H-free amorphous silicon oxycarbide (9% C) with one extra Mo atom, total charge 0, sample mean over the set of cells | DD-PBE0 on r2SCAN geometries (remark: not checked against measurements; the glass is a bond-switching model) | barrier to diffuse 10 Å from its lowest-energy site 3.29 eV
sulfur incorporated on nickel sites at the Σ9 symmetric tilt GB (plane (221), rotation axis [1-10]) in CsCl-type NiAl, solute coverage 4.06 atoms/nm² | r2SCAN (remark: a lower structure may exist; the solute changed the boundary's structure) | closest S-Al approach 2.35 Å | closest S-Ni approach 2.35 Å | Bader charge of the S solute -1.42 e | Δδ_n (normal expansion, relative to clean GB) 0.53 Å
C1 Si1 [F-43m], V_C defect at the pure-edge Lomer dislocation with C core, Burgers vector 1/2⟨110⟩, line along ⟨110⟩, glide plane (001), core structure: 5/7 ring, one defect per 12.3 Å of line | r2SCAN (remark: this method missed its lab check in Si; the crystal between the cell's cores is strongly sheared) | defect–dislocation binding energy for q = +2, positive for attraction 1.40 eV | defect–dislocation binding energy for q = +1, positive for attraction 1.73 eV | defect–dislocation binding energy for q = 0, positive for attraction 2.22 eV
AsH3/TiN(100) adsorption system with a bare substrate, molecular adsorption, coverage 0.86 nm⁻² | r2SCAN+rVV10 (remark: the program warned about an electronic state) | net Bader charge of the adsorbate 0.00 e | work function shift upon adsorption -0.22 eV